DFT results

Q: What does r²SCAN give for Mg2C3 (Pnnm)?
A: The r2SCAN Boltzmann-transport lattice thermal conductivity κl along the best-conducting direction at room temperature is 33.24 W/(m·K) and the lattice thermal conductivity enhancement on isotopic purification at room temperature (r2SCAN) is 5.2 %.